DFT results

formula; case; method; remark; dNN(N–C) [angstrom]; spring constant for stretching between nitrogen and the closest carbon atom [eV/Å²]; distance from N to each of its 2nd to 3rd closest C neighbors [angstrom]; N–C stretching force constant for the 2nd to 3rd nearest C atoms [eV/Å²]
diamond (C); nitrogen interstitial, charge state -1; HSE; from a small supercell, whose images affect the defect strongly; 1.27; 67.8; 1.37; 33.9